Computed values

Task: estimate the r²SCAN+rVV10 result for an MFM capacitor at V = 0 (film: Pca21 Hf0.5Zr0.5O2 (001), both electrodes: Mo (110)) (8 cation planes thick, ordered alloy, bcc Mo strained to fit the film, abrupt single-domain model, polarization counted from cubic fluorite, with Al in place of the metal of the electrode's first plane at its top interface, polarized away from the top interface, planes counted from the interface that the polarization points away from) (remark: not checked against measurements; an electrode reconstructed).
Answer: mean cation Bader charge in cation plane 1 2.43 e, mean cation Bader charge in cation plane 2 2.67 e, mean cation Bader charge in cation plane 3 2.67 e, mean cation Bader charge in cation plane 4 2.67 e, mean cation Bader charge in cation plane 5 2.67 e and mean cation Bader charge in cation plane 6 2.67 e